Compound & Space group & Functional & Result \\
\hline
FePSe$_{4}$ & C2/m, no. 12 & r2SCAN+rVV10 & E$_{form}$ -0.2 eV per atom \\
Co4AgTi5 & P4/mmm & PET-OMat-S (machine-learned potential) & average volume per atom 14 A^3/atom \\